{"compound": "B2 PdMn", "space_group": "Pm-3m, #221", "system": "(110) biaxial strain, ε∥ = +3%, ε⊥ = 0", "method": "PBEsol", "net moment [μB/atom]": 0.00}
{"compound": "MnFe7", "space_group": "Cmmm, #65", "system": "-0.5% (010) biaxial strain", "method": "PBEsol", "net moment [μB/atom]": 1.95}
{"compound": "hcp Co", "system": "under 6 GPa pressure", "method": "WC", "net moment [μB/atom]": 1.55, "expt.": "Co (P63/mmc) at ambient pressure: saturation moment per atom 1.716 μB"}
{"compound": "MnFe5Sn2Ge2", "space_group": "Cm, #8", "method": "r2SCAN", "net moment [μB/atom]": 1.43}
{"compound": "BaSrMn2O5", "space_group": "Pmc21, #26", "system": "ferromagnetic (010) planes stacked antiferromagnetically", "method": "PBE", "net moment [μB/atom]": 0.00}
{"compound": "CdMn6CrO12", "space_group": "R-3, #148", "method": "r2SCAN", "net moment [μB/atom]": 1.30}
{"compound": "Co5Pd3Si2Ge2", "space_group": "Pmm2", "method": "AM05", "net moment [μB/atom]": 0.13}
{"compound": "CoIr2", "space_group": "P-3m1, #164", "system": "(0001) biaxial strain, ε∥ = +3%, ε⊥ = 0", "method": "PBE", "net moment [μB/atom]": 0.57}